First-principles data

Compound & Symmetry & Theory & Remark & top zone-centre optical mode [1/cm] \\
\hline
CoLa2Si & R3m & SevenNet-l3i5 (machine-learned potential) & doubtful: it relaxed to a cell whose proportions differ from the given one's by over 8%; without LO-TO splitting & 296 \\
MgYAu2Zn2 & P-3m1 & PBEsol & without LO-TO splitting & 248 \\
Ir2Nb2Mg & P4/mbm & PBEsol & without LO-TO splitting & 267 \\
RuBaP & P4/nmm & PET-MAD-S 1.6 (machine-learned potential) & without LO-TO splitting & 366 \\
Al3ZnTi2 & Cmmm & PET-MAD-S 1.6 (machine-learned potential) & without LO-TO splitting & 342 \\
Zr6AuAg & I4/mmm & PBEsol & without LO-TO splitting & 205 \\
antifluorite potassium polonide & - & PET-MAD-S 1.6 (machine-learned potential) & without LO-TO splitting & 104 \\
PbLaSbO6 & P312 & PBEsol & without LO-TO splitting & 635 \\
InAl3As2Sb2 & P3m1 & MACE-MPA-0 (machine-learned potential) & without LO-TO splitting & 313 \\
Pd11V & Cmmm & MACE-MPA-0 (machine-learned potential) & without LO-TO splitting & 203 \\
ZnHg2Te3 & I-4m2 & PET-MAD-S 1.6 (machine-learned potential) & without LO-TO splitting & 172 \\
In2AsBi & I-42d & SevenNet-l3i5 (machine-learned potential) & without LO-TO splitting & 193 \\
InZn2Sr & R3m & PET-OMat-S (machine-learned potential) & without LO-TO splitting & 180 \\
MgBiS2Br & C2/m & PET-OMat-S (machine-learned potential) & without LO-TO splitting & 319 \\
CoIrTa4 & P4/mcc & PBEsol & without LO-TO splitting & 311 \\
AuLa2Ge & P4/mmm & PBEsol & without LO-TO splitting & 149 \\